compound	symmetry	functional	result
KLiTe	P4/nmm	r²SCAN+rVV10	rms displacement along one axis at 298 K (K) 0.148 Å; rms displacement along one axis at 298 K (Li) 0.150 Å; rms displacement along one axis at 298 K (Te) 0.121 Å
MgRu2O6	P-31m	r²SCAN	rms displacement along one axis at 298 K (Mg) 0.082 Å; rms displacement along one axis at 298 K (Ru) 0.066 Å; rms displacement along one axis at 298 K (O) 0.078 Å